First-principles data

Calculations on ScHfMn2Be2 in Imm2 (no spin) with r2SCAN meta-GGA yield an enthalpy of formation of 0.0 eV per atom. Calculations on SrMgZr2N4 in R-3m with HSE06 hybrid DFT yield a calculated direct band gap of 2.25 eV. With r2SCAN meta-GGA, we obtain for NTi3 in R-3 a ρ of 4.75 g/cm3, an E_coh per atom of 5.76 eV per atom and a total density of states (TDOS) at E_F of 0.785 per eV per atom. Calculations on NiGaO3 in P21/m with r2SCAN+U (remark: the magnetic order is undecided) yield a maximum magnetic moment on an individual atom of 1.66 μB, a magnetization of 0.00 T and a ferromagnetic stabilization energy relative to the lowest competing magnetic order of -103 meV per magnetic atom. With r2SCAN+DMFT at 600 K with a fixed double counting, we obtain for Co2TaZn in Fm-3m (double counting: fixed, bands: r2scan, kelvin: 600) a magnetic-ion character at the poorer band edge in DMFT, set to 0 if gapless or if a wide band determines the gap of 0.00 %. With r2SCAN+U, we obtain for Cs4Li2Cu4CoAlF24 in P1 an enthalpy of formation of -2.5 eV per atom. With DFT (PBEsol), we obtain for CMn3V3 in Fd-3m a ρ of 7.19 g/cm3, an E_hull (compound itself excluded from the hull) of 74 meV atom⁻¹ and a total density of states (TDOS) at E_F of 1.01 per eV per atom. With r2SCAN with spin-orbit coupling, we obtain for AsSb in C2/m a signed inversion gap at the r2SCAN level (positive if normal, negative if inverted) of -0.42 eV. Calculations on Ba2Ni2O5 in R32 with r2SCAN+U yield a bulk modulus B_0 of 71 GPa. With DFT (PBEsol), we obtain for the (101) surface plane of CCoLu in P2_1/c (NM calculation) a surface energy γ of 1.6 J m⁻². Calculations on BiCs4Cu6F22Sb in P1 with r2SCAN+U yield a mean atomic volume of 17 Å^3/atom. Calculations on CoIrZn2 in I4/mmm with r2SCAN meta-GGA yield a shear modulus of 65 GPa and an E of 174 GPa. With r2SCAN meta-GGA, we obtain for Au4Cu2La in P2_1/c a ρ of 13.59 g/cm3, an E_hull (compound itself excluded from the hull) of 19 meV atom⁻¹, an E_coh per atom of 4.09 eV per atom and a total density of states (TDOS) at E_F of 0.39 per eV per atom. With r2SCAN meta-GGA, we obtain for B19Ba3O7 in Pmn2_1 a shear modulus of 129 GPa and an E of 301 GPa. With HSE06 hybrid DFT, we obtain for CaMnN3Nb in Cc an average altermagnetic splitting ⟨ΔE⟩ from HSE06 of 0.079 eV. With r2SCAN meta-GGA, we obtain for Ca2Cu2Te3 in R-3m a net magnetization of 0.0 μB/atom. With r2SCAN meta-GGA, we obtain for the (010) surface plane of CrFe3O8 in Cmmm a surface energy γ of 0.3 J m⁻². Calculations on Fe8H6O15 in C2/m with r2SCAN+U+rVV10 yield a shear modulus of 56 GPa and an E of 142 GPa. Calculations on the (310) surface of CaY2O4 in Fd-3m with r2SCAN meta-GGA yield a surface energy γ of 1.4 J m⁻². Calculations on Co3O14TiY4 in R-3m with r2SCAN+U (remark: the magnetic order is undecided) yield a net magnetization of 0.0 μB/atom. With r2SCAN+rVV10, we obtain for Nb2O7Si in Cmcm (NM calculation) a mean atomic volume of 13 Å^3/atom. Calculations on CrCuFeO3 in P-1 with r2SCAN+U yield a ρ of 5.41 g/cm3 and an E_hull (compound itself excluded from the hull) of 96 meV atom⁻¹. Calculations on Ag2HfGeO5 in Pna21 with r2SCAN+rVV10 yield a ρ of 7.38 g/cm3, an E_hull (compound itself excluded from the hull) of 63 meV atom⁻¹ and an E_coh per atom of 5.41 eV per atom. Calculations on IrMoO5 in I4/mmm with r2SCAN+rVV10 yield a maximum magnetic moment on an individual atom of 0.58 μB, a magnetization of 0.00 T, a magnitude of the spin polarisation of the Fermi-level density of states of 0.00 % and a ferromagnetic stabilization energy relative to the lowest competing magnetic order of -50 meV per magnetic atom.